Calculated properties

## TaFe2Ru [F-43m]
r2SCAN meta-GGA results
sizes of spin moments (with spin-orbit coupling, Ta): 0.29 μB
sizes of spin moments (with spin-orbit coupling, Ru): 0.57 μB
net spin moment (with spin-orbit coupling): 4.97 μB per formula unit

## tetragonal PtCoV₂H [P4/mmm, no. 123]
r2SCAN meta-GGA results
sizes of spin moments (with spin-orbit coupling, V): 0.55 μB
sizes of spin moments (with spin-orbit coupling, Co): 1.19 μB

## tetragonal Pt₄CrCa₂Ge₃ [P4̄m2, no. 115]
r2SCAN meta-GGA results
sizes of spin moments (with spin-orbit coupling, Cr): 3.23 μB

## monoclinic PaMg₃Li₂Se₆ [C2/m, no. 12]
r2SCAN meta-GGA results
sizes of spin moments (with spin-orbit coupling, Pa): 0.91 μB

## rhombohedral Co₆Ta₅Hf₂ [R3̄m, no. 166]
r2SCAN meta-GGA results
sizes of spin moments (with spin-orbit coupling, Co): 1.04 μB

## Gd6UO12 [R-3]
r2SCAN meta-GGA results
sizes of spin moments (with spin-orbit coupling, Gd): 6.81 μB

## tetragonal OsRb₂Cl₅F [I4mm, no. 107]
r²SCAN+rVV10 results
sizes of spin moments (with spin-orbit coupling, Os): 0.88 μB

## orthorhombic Pt₂IrFe [Cmmm, no. 65]
r2SCAN meta-GGA results
sizes of spin moments (with spin-orbit coupling, Fe): 3.40 μB
sizes of spin moments (with spin-orbit coupling, Ir): 0.38 μB
sizes of spin moments (with spin-orbit coupling, Pt): 0.31 μB
net spin moment (with spin-orbit coupling): 4.29 μB per formula unit

## monoclinic UTl₂Br₂Cl₄ [C2/m, no. 12]
r²SCAN+U results
sizes of spin moments (with spin-orbit coupling, U): 1.76 μB
net spin moment (with spin-orbit coupling): 1.90 μB per formula unit

## Cs2Cu2PaSe4 [C2/m]
r²SCAN+rVV10 results
sizes of spin moments (with spin-orbit coupling, Pa): 0.90 μB

## tetragonal ScYSb [P4/nmm, no. 129]
r2SCAN meta-GGA results
sizes of spin moments (with spin-orbit coupling, Sc): 0.31 μB
net spin moment (with spin-orbit coupling): 0.39 μB per formula unit

## triclinic CoFrF₄ [P1̄, no. 2]
r²SCAN+U results
sizes of spin moments (with spin-orbit coupling, Co): 3.04 μB

## triclinic CoSb₂O₃Br₂ [P1̄, no. 2]
r²SCAN+U+rVV10 results
sizes of spin moments (with spin-orbit coupling, Co): 2.55 μB

## cubic PuBiK₂O₆ [Fm3̄m, no. 225]
r2SCAN meta-GGA results
sizes of spin moments (with spin-orbit coupling, Pu): 1.19 μB

## tetragonal CeOAt [P4/nmm, no. 129]
r²SCAN+rVV10 results
sizes of spin moments (with spin-orbit coupling, Ce): 0.92 μB

## NpPuBr5 [P21/m]
r²SCAN+rVV10 results
sizes of spin moments (with spin-orbit coupling, Np): 3.78 μB
sizes of spin moments (with spin-orbit coupling, Pu): 5.02 μB
net spin moment (with spin-orbit coupling): 9.73 μB per formula unit

## TlAg2F6 [P21/c]
r2SCAN meta-GGA results
sizes of spin moments (with spin-orbit coupling, Ag): 0.32 μB
net spin moment (with spin-orbit coupling): 0.98 μB per formula unit

## monoclinic PuLi₂Rb₂Te₄ [C2/m, no. 12]
r²SCAN+rVV10 results
sizes of spin moments (with spin-orbit coupling, Pu): 4.31 μB

## monoclinic Pa₂InNa₃Te₆ [C2/m, no. 12]
r²SCAN+rVV10 results
sizes of spin moments (with spin-orbit coupling, Pa): 0.95 μB

## rhombohedral ReAgF₆ [R3̄, no. 148]
r2SCAN meta-GGA results
sizes of spin moments (with spin-orbit coupling, Re): 0.89 μB
net spin moment (with spin-orbit coupling): 1.93 μB per formula unit

## BaNiIr2 [R-3m]
r2SCAN meta-GGA results
sizes of spin moments (with spin-orbit coupling, Ni): 0.55 μB
sizes of spin moments (with spin-orbit coupling, Ir): 0.32 μB

## tetragonal LaBaSb [I4/mmm, no. 139]
r²SCAN+rVV10 results
sizes of spin moments (with spin-orbit coupling, La): 0.39 μB
net spin moment (with spin-orbit coupling): 0.82 μB per formula unit

## monoclinic Zn₉Fe₃Hf [C2/m, no. 12]
r2SCAN meta-GGA results
sizes of spin moments (with spin-orbit coupling, Fe): 2.63 μB
net spin moment (with spin-orbit coupling): 2.45 μB per formula unit

## TaNb2Mn9 [R-3m]
r2SCAN meta-GGA results
sizes of spin moments (with spin-orbit coupling, Nb): 0.20 μB

## KSr2USe5 [Immm]
r²SCAN+rVV10 results
sizes of spin moments (with spin-orbit coupling, U): 1.15 μB

## KRaGdWO6 [F-43m]
r2SCAN meta-GGA results
sizes of spin moments (with spin-orbit coupling, Gd): 6.82 μB
net spin moment (with spin-orbit coupling): 6.97 μB per formula unit

## orthorhombic MoSnCsF₆ [Imma, no. 74]
r²SCAN+U results
sizes of spin moments (with spin-orbit coupling, Mo): 1.72 μB

## triclinic OsRb₂CsBr₈ [P1̄, no. 2]
r²SCAN+rVV10 results
sizes of spin moments (with spin-orbit coupling, Os): 1.27 μB

## CoNiPt2 [P4/mmm]
r2SCAN meta-GGA results
sizes of spin moments (with spin-orbit coupling, Co): 2.18 μB
sizes of spin moments (with spin-orbit coupling, Ni): 0.94 μB
sizes of spin moments (with spin-orbit coupling, Pt): 0.38 μB
net spin moment (with spin-orbit coupling): 3.67 μB per formula unit

## Ag4USe5 [I4/m]
r2SCAN meta-GGA results
sizes of spin moments (with spin-orbit coupling, U): 1.33 μB

## Pt2VSe3 [P21/m]
r²SCAN+rVV10 results
sizes of spin moments (with spin-orbit coupling, V): 0.91 μB

## monoclinic Hg₂Na₃F₈ [C2/m, no. 12]
r2SCAN meta-GGA results
sizes of spin moments (with spin-orbit coupling, Hg): 0.16 μB
net spin moment (with spin-orbit coupling): 0.96 μB per formula unit